| crystal | symmetry | case | method | remark | result |
|---|---|---|---|---|---|
| In₄GaAlN₆ (indium gallium aluminum nitride) | No. 143 | - | r2SCAN | - | theoretical widest DOS gap near the Fermi level E_F 0.790 eV; theoretical electronic gap between occupied and empty levels 0.790 eV |
| LiLuS2 | R-3m | neutral Li vacancy, 28-atom cell | WC | - | theoretical widest DOS gap near the Fermi level E_F 1.883 eV; theoretical electronic gap between occupied and empty levels 0.000 eV |
| Al₂Ge₂O₇ | No. 11 | Si replacing Ge (SiGe) (site 1 of 2), 1 in 8 | SOGGA11-X | - | theoretical widest DOS gap near the Fermi level E_F 7.292 eV; theoretical electronic gap between occupied and empty levels 7.292 eV |
| RaCa2Sb2 | P-3m1 | Sn substituting for Sb, 1 in 12 | DD-r2SCANH | doubtful | theoretical widest DOS gap near the Fermi level E_F 1.052 eV |